{"compound": "Fe3 O12 V5", "space_group": "P1, triclinic", "method": "r2SCAN+U", "total magnetic moment per atom [μB per atom]": 0.00}